[PBEsol] monoclinic ordered Sn0.25Si0.75O2 (C2): static k value = 4.8
[PBEsol] monoclinic Li2HgSiS3Se (Cm): static k value = 10.6
[PBEsol] trigonal CaCd2P2 (P-3m1), +2% biaxial strain in the (0001) plane (remark: doubtful): static k value = 23.7
[r2SCAN+D4] orthorhombic LiSb3O4Br2 (Amm2): static k value = 38.5
[PBEsol] Mg2TiO4 (P-3m1): static k value = 9.6 [measured: Mg2TiO4 (Fd-3m): static permittivity 16 (ceramic)]
[PBEsol] rhombohedral La6UO12 (R-3), +1% biaxial strain in the (0001) plane: static k value = 18.6
[PBEsol] cubic NaCaP (F-43m): static k value = 10.2
[PBEsol] zinc-blende AlAs (F-43m): static k value = 11.5 [measured: static permittivity 10.06 (300 K)]